Calculated properties

formula & space group & case & theory & remark & result \\
\hline
(100) NiSiV surface & Pnma & 8.9 Å thin film & PBEsol & doubtful: the cells may be in different spin or electronic states, so their differences needn't come from the stated change & DOS within ~0.2 eV of E$_{F}$ 0.872 states/eV per atom \\
scandium(III) telluride (Sc$_{2}$Te$_{3}$) & C2/c & (010) face, 12.2 Å thin film & r²SCAN & - & EA 4.26 eV \\
As$_{6}$Ga$_{5}$GeIn$_{2}$P$_{2}$ & P1 & two solute atoms near each other & PBEsol & doubtful: the reference from which the result counts may be unsound & pair interaction energy E$_{int}$ (negative values indicate attraction) -0.043 eV \\
Al$_{2}$NP & R3m & neutral point defect $\mathrm{V_{P}}$, 52-atom supercell, referenced to the pure elements & LDA & doubtful: it includes the strain energy of another functional's geometry & E$_{f}$ 1.19 eV \\